Computed values

Q: What does PET-OMat-S+D3(BJ) (machine-learned potential) give for beta-indium monoselenide (No. 194)?
A: The lowest optical phonon at the zone centre (negative if imaginary) is 17.51 cm⁻¹.

Task: estimate the PET-OMAD-S (machine-learned potential) result for Ba2Y2Ag2S2Te3Se (No. 8).
Answer: volume 27 Å³ per atom

Task: estimate the PBEsol result for Mg2LaAs2 (No. 164).
Answer: formation energy -0.9 eV per atom

Q: What does DD-PBE0 give for GaAl4P5 (I-4) (on the lattice of GaAl4As5)?
A: The calculated smallest direct gap is 2.750 eV.

Q: What does optB88-vdW give for TaSb2 (I4/mmm) (remark: doubtful: it relaxed to a cell whose proportions differ from the given one's by over 8%)?
A: The volume is 24 Å³ per atom.

Q: What does r2SCAN give for Ta7In (Fm-3m)?
A: The volume is 19 Å³ per atom.

Q: What does HSEsol give for Cu2TlAlSe4 (No. 82)?
A: The volume is 23 Å³ per atom.

Q: What does PET-OMat-S (machine-learned potential) give for CuAgZnSiSe4 (No. 82)?
A: The shear modulus (Hill average) is 22.08 GPa, the Young's modulus (Hill average) is 58.67 GPa, the highest zone-centre vibration of the computed cell is 379.4 cm⁻¹, the energy of mixing from Cu2ZnSiSe4 and Ag2ZnSiSe4 in the I-42m structure is 8.911 meV/atom, the Poisson's ratio (Hill average) is 0.329 and the longitudinal speed of sound in a polycrystal is 4.093 km/s.

Task: estimate the WC result for BeZnSe2 (No. 156).
Answer: volume 20 Å³ per atom

Q: What does TASK give for Mg2BeHg3Te6 (No. 156)?
A: The hole mass (harmonic mean over directions) is 0.184 m_e.

Q: What does PBEsol give for AuSn2 (Pnnm) (remark: without LO-TO splitting)?
A: The highest zone-center phonon frequency is 173 cm⁻¹.

Task: estimate the PBEsol result for Mg3PtPd2 (No. 123).
Answer: lowest optical phonon at the zone centre (negative if imaginary) 79.27 cm⁻¹, resistivity from phonons at 300 K (in the basal plane) 3.378 μΩ cm, resistivity from phonons at 300 K (along c) 2.366 μΩ cm, electron-phonon coupling constant λ 0.118 and electrons' mean free path at 300 K 44.99 nm

Q: What does PET-OMat-S (machine-learned potential) give for RbKO (No. 216)?
A: The shear modulus (Hill average) is 11.67 GPa, the Young's modulus (Hill average) is 30.42 GPa, the elastic constant C11 is 63.82 GPa, the elastic constant C12 is 6.74 GPa, the elastic constant C44 is 5.77 GPa and the Poisson's ratio (Hill average) is 0.303.

Q: What does SOGGA give for Ta2Nb2CN (No. 156)?
A: The volume is 13 Å³ per atom.

Task: estimate the r2SCAN result for ZrFe4Pd (No. 216).
Answer: formation energy -0.2 eV per atom

Q: What does r2SCAN give for La3In2 (Immm) (-3.6% biaxial strain in the (010) plane)?
A: The density of states within about 0.2 eV of the Fermi level is 0.728 states/eV per atom, the energy relative to the unstrained cell is 18.61 meV/atom and the mean in-plane stress, positive in tension is -2.732 GPa.

Q: What does vdW-DF-cx give for SrN3I (No. 11) (remark: doubtful)?
A: The mean electron effective mass is 1.68 electron masses.

Task: estimate the OFR2 result for Y3C (No. 166).
Answer: volume 25 Å³ per atom

Q: What does PBEsol give for Rb2CaMgAs2 (No. 115)?
A: The bulk modulus is 25 GPa.

Q: What does GAM give for niobium gallium carbide MAX phase (+2.4% (10-10) biaxial strain, out-of-plane dimension fixed)?
A: The calculated band gap is 0.0 eV.

Q: What does PBEsol give for Ba3Be3AsP2H3 (No. 146)?
A: The mean electron effective mass is 1.55 electron masses.

Q: What does HSE06 give for GaAlInB2N5 (No. 8)?
A: The calculated band gap is 3.2 eV.

Q: What does r2SCAN-L give for PtCoSi (No. 129)?
A: The density of states within about 0.2 eV of the Fermi level is 0.762 states/eV per atom.

Q: What does LDA give for MoRu4Co (R3) (+1.6% biaxial strain in the (0001) plane, other dimensions held)?
A: The density of states within about 0.2 eV of the Fermi level is 1.241 states/eV per atom.